SiO2 (amorphous), one NH3 molecule, at the transition state in the bottleneck of one simulation cell, within a ring of 12 Si and 12 O, centered 2.2 Å from the nearest atom of the unperturbed glass, shortest contact H···O 2.10 Å / r2SCAN+rVV10 (remark: a learned potential made the glass; a lower path may be missing) / sum of the net Bader charges of the molecule's atoms 0.02 e / longest intramolecular bond length 1.017 Å / maximum atomic displacement of the glass 0.33 Å / deformation energy of the glass 0.38 eV
porous organosilicate glass (SiCOH) with a CH3:Si ratio of 2:3 (Si27C18O45H54 model), one HF molecule, guest at the transition state in a single cell's bottleneck, centred 2.26 Å from the closest atom of the undisturbed network, shortest nonbonded contact H···H = 2.10 Å / r2SCAN+rVV10 (remark: the glass is a bond-switching model; one of the path's saddles is unconfirmed, so the barrier may be too low; a lower path may be missing) / sum of the net Bader charges of the molecule's atoms -0.02 e / intramolecular bond length 0.936 Å / maximum atomic displacement of the glass 0.40 Å / deformation energy of the glass 0.05 eV
hydrogenated amorphous carbon (a-C:H) with 36% H (modelled as C96H54), one Cl2 molecule, at one cell's lowest site, centred 1.66 Å from the nearest atom of the undisturbed glass, closest contact Cl to H 1.93 Å, at rest / r2SCAN+rVV10 (remark: the glass is a bond-switching model; for the intact gas, which may also react with the glass) / sum of the net Bader charges of the molecule's atoms -0.10 e / intramolecular bond length 1.978 Å / maximum atomic displacement of the glass 0.99 Å / deformation energy of the glass 1.56 eV
PSG with a cation fraction P/(P + Si) of 1/9 (model Si32P4O74), one HF molecule, transition state, bottleneck of one cell, ring atoms: 8 Si, 1 P and 9 O, center to nearest atom of unperturbed glass: 2.24 Å, shortest contact: 1.51 Å for H–O / r2SCAN+rVV10 (remark: the glass is a bond-switching model) / sum of the net Bader charges of the molecule's atoms -0.05 e / intramolecular bond length 0.960 Å / maximum atomic displacement of the glass 0.34 Å / deformation energy of the glass 0.25 eV